Computed values

At the rev-vdW-DF2 level, the reaction Al(CH3)3* → Al(CH3)2* + CH3* on Al-terminated γ-TiAl(110) precovered with 17.5 F per nm² (A = 1.37 nm²) (remark: this method missed its lab check on clean surfaces' barriers; the layer has a lower arrangement that the search missed; the barrier may be too high, as the path starts above the reactants' lowest state; the surface itself rearranges; the search may have missed a lower arrangement of the layer; may include a further rebuilding of the surface; any barrier to entering the layer is left out) shows an energy of the transition state relative to the gas-phase reactant of -0.20 eV.